Simulation summary

At the MACE-MPA-0 (machine-learned potential) level, Cu2CoPtAl4 (Cmmm) (-2% biaxial strain in the (100) plane) (remark: doubtful: it relaxed to a cell whose proportions differ from the given one's by over 8%) shows a volume of 13.0 Å³/atom. According to LDA, magnesium chloride (MgCl₂) (P4̄m2, #115) has a bulk modulus of 19 GPa.